AlMgNaH$_6$ (P4$_2$nm, tetragonal) by r²SCAN with spin–orbit coupling -> valence spin splitting 0.00 meV, conduction spin splitting 0.00 meV
C$_9$H$_{10}$N$_4$O (P$\bar{1}$, triclinic) by r²SCAN with spin–orbit coupling -> valence spin splitting 0.00 meV, valence spin splitting coefficient α 0.00 eV Å, conduction spin splitting 0.00 meV, conduction spin splitting coefficient α 0.00 eV Å
CuLi$_4$At$_5$ (R3m, rhombohedral) by r²SCAN with spin–orbit coupling -> valence spin splitting 0.00 meV, conduction spin splitting 1 meV, conduction spin splitting coefficient α 0.15 eV Å
PbZn$_2$B$_2$O$_6$ (Pccn, orthorhombic) by r²SCAN with spin–orbit coupling -> valence spin splitting 0.00 meV, valence spin splitting coefficient α 0.00 eV Å, conduction spin splitting 0.00 meV, conduction spin splitting coefficient α 0.00 eV Å
LiN$_3$H$_8$ (C222$_1$, orthorhombic) by r²SCAN with spin–orbit coupling -> valence spin splitting 0.00 meV, conduction spin splitting 0.00 meV
NaAsTeO$_6$ (P$\bar{3}$1c, trigonal) by r²SCAN with spin–orbit coupling -> valence spin splitting 0.00 meV, valence spin splitting coefficient α 0.00 eV Å, conduction spin splitting 0.00 meV, conduction spin splitting coefficient α 0.00 eV Å
LaRb$_3$F$_6$ (C2/m, monoclinic) by r²SCAN with spin–orbit coupling -> valence spin splitting 0.00 meV, valence spin splitting coefficient α 0.00 eV Å, conduction spin splitting 0.00 meV, conduction spin splitting coefficient α 0.00 eV Å
CuLi$_4$I$_5$ (R3m, rhombohedral) by r²SCAN with spin–orbit coupling -> valence spin splitting 0.00 meV, conduction spin splitting 0.00 meV, conduction spin splitting coefficient α 0.08 eV Å
LiScW2O8 (C2/c) by r²SCAN with spin–orbit coupling -> valence spin splitting 0.00 meV, valence spin splitting coefficient α 0.00 eV Å, conduction spin splitting 0.00 meV, conduction spin splitting coefficient α 0.00 eV Å
AlScBi$_2$O$_6$ (P2$_1$/c, monoclinic) by r²SCAN with spin–orbit coupling -> valence spin splitting 0.00 meV, valence spin splitting coefficient α 0.00 eV Å, conduction spin splitting 0.00 meV, conduction spin splitting coefficient α 0.00 eV Å
C$_{14}$H$_{16}$N$_2$OS (P2$_1$, monoclinic) by r²SCAN with spin–orbit coupling -> valence spin splitting 0.00 meV, conduction spin splitting 0.00 meV
CdTl$_2$K$_2$Cl$_6$ (C2/m, monoclinic) by r²SCAN with spin–orbit coupling -> valence spin splitting 0.00 meV, valence spin splitting coefficient α 0.00 eV Å, conduction spin splitting 0.00 meV, conduction spin splitting coefficient α 0.00 eV Å
C20H16N2O8 (P-1) by r²SCAN with spin–orbit coupling -> valence spin splitting 0.00 meV, valence spin splitting coefficient α 0.00 eV Å, conduction spin splitting 0.00 meV, conduction spin splitting coefficient α 0.00 eV Å
PbRb$_2$Br$_6$ (Fm$\bar{3}$m, cubic) by r²SCAN with spin–orbit coupling -> valence spin splitting 0.00 meV, valence spin splitting coefficient α 0.00 eV Å, conduction spin splitting 0.00 meV, conduction spin splitting coefficient α 0.00 eV Å
Sb$_2$O$_5$ (C2/c, monoclinic) by r²SCAN with spin–orbit coupling -> valence spin splitting 0.00 meV, valence spin splitting coefficient α 0.00 eV Å, conduction spin splitting 0.00 meV, conduction spin splitting coefficient α 0.00 eV Å
ThK$_2$Sb$_2$O$_6$ (P$\bar{3}$m1, trigonal) by r²SCAN with spin–orbit coupling -> valence spin splitting 0.00 meV, valence spin splitting coefficient α 0.00 eV Å, conduction spin splitting 0.00 meV, conduction spin splitting coefficient α 0.00 eV Å